Simulation summary

ScCl$_{3}$(ad) → ScCl$_{2}$(ad) + Cl(ad) on Al/Sc-terminated Al$_{3}$Sc(111) precovered with C$_{2}$H$_{5}$ at 5.2 × 10¹⁴ cm⁻², simulation cell of 1.16 nm² in the surface plane by rev-vdW-DF2 (remark: the saddle has no imaginary mode on a rigid slab; the layer rearranges into a higher form than its reference, and a lower one may exist; getting through the layer probably has a higher barrier) -> Sc–Cl distance in the transition state, breaking bond 4.47 Å, net QTAIM charge on the adsorbate in the transition state -0.39 e, zero-point energy correction to the forward activation energy 0.00 eV